Calculated properties

compound & space group & case & theory & density of states within about 0.2 eV of the Fermi energy [states/eV per atom] & σ$_{uniaxial}$ (tensile > 0) [GPa] \\
\hline
tetragonal Hf-Fe-Ni compound Hf$_3$Fe$_2$Ni & P4/mmm, no. 123 & +3% uniaxial strain along [100] & r2SCAN meta-GGA & 0.828 & 6.520 \\